Crystal, Space group, Theory, Result
C6H6Cl2CuN4, P2_1, r²SCAN+rVV10, number of electrons in occupied 1s states per H atom 0.6; centre of gravity of the occupied H 1s states with respect to the top of the valence band -7.48 eV; number of electrons in occupied 3p states per Cl atom 5.6; centre of gravity of the occupied Cl 3p states with respect to the top of the valence band -1.99 eV
Sr2Au4Zn3Sn, P-4m2, r2SCAN meta-GGA, "number of electrons in occupied 5p states per Sn atom 3.5; tin 5p band centre (filled states only, Fermi level at zero) -2.96 eV"
CaIrZnSi2, I-4m2, r2SCAN meta-GGA, "number of electrons in occupied 5d states per Ir atom 8.3; iridium 5d band centre (filled states only, Fermi level at zero) -3.18 eV; number of electrons in occupied 3d states per Zn atom 9.9; zinc 3d band centre (filled states only, Fermi level at zero) -7.96 eV; number of electrons in occupied 3p states per Si atom 3.4; silicon 3p band centre (filled states only, Fermi level at zero) -3.79 eV"
Na2BaTiO4, I-42m, r2SCAN meta-GGA, number of electrons in occupied 5p states per Ba atom 5.9; centre of gravity of the occupied Ba 5p states with respect to the top of the valence band -10.62 eV; number of electrons in occupied 3d states per Ti atom 2.1; centre of gravity of the occupied Ti 3d states with respect to the top of the valence band -1.81 eV; number of electrons in occupied 2p states per O atom 5.1; centre of gravity of the occupied O 2p states with respect to the top of the valence band -1.16 eV
CsTcF5, Pmc2_1, r2SCAN meta-GGA, number of electrons in occupied 5p states per Cs atom 6.0; centre of gravity of the occupied Cs 5p states with respect to the top of the valence band -6.12 eV; number of electrons in occupied 4d states per Tc atom 4.5; centre of gravity of the occupied Tc 4d states with respect to the top of the valence band -3.22 eV; number of electrons in occupied 2p states per F atom 5.6; centre of gravity of the occupied F 2p states with respect to the top of the valence band -4.07 eV
ZnCoGeO4, Cmcm, r²SCAN+U, number of electrons in occupied 4p states per Ge atom 1.0; centre of gravity of the occupied Ge 4p states with respect to the top of the valence band -5.13 eV; number of electrons in occupied 2p states per O atom 5.2; centre of gravity of the occupied O 2p states with respect to the top of the valence band -3.53 eV
KMnF3, Pnma, r²SCAN+U, number of electrons in occupied 3p states per K atom 6.0; centre of gravity of the occupied K 3p states with respect to the top of the valence band -12.42 eV; number of electrons in occupied 3d states per Mn atom 5.2; centre of gravity of the occupied Mn 3d states with respect to the top of the valence band -1.57 eV; number of electrons in occupied 2p states per F atom 5.8; centre of gravity of the occupied F 2p states with respect to the top of the valence band -4.16 eV
PdGa5, I4/mcm, r2SCAN meta-GGA, "number of electrons in occupied 4d states per Pd atom 9.2; palladium 4d band centre (filled states only, Fermi level at zero) -4.42 eV; number of electrons in occupied 4s states per Ga atom 1.1; gallium 4s band centre (filled states only, Fermi level at zero) -6.11 eV; number of electrons in occupied 4p states per Ga atom 1.9; gallium 4p band centre (filled states only, Fermi level at zero) -4.18 eV"